Simulation summary

| crystal | space group | method | net magnetization [μB per atom] |
|---|---|---|---|
| hcp Sc | P63/mmc | optB88-vdW | 0.00 |